{"compound": "orthorhombic NbWV2O8", "space_group": "#35", "system": "neutral vacant vanadium site (site 1 of 2), 24-atom supercell, elemental reference states", "method": "DFT (PBE)", "remark": "doubtful: it includes the strain energy of another functional's geometry", "ΔEf [eV]": 2.90}
{"compound": "monoclinic Pb5Sn3Se8", "space_group": "#10", "system": "neutral Se-on-Pb antisite defect (site 3 of 3), 32-atom supercell, elemental reference states", "method": "PET-OMat-S (machine-learned potential)", "ΔEf [eV]": 2.17}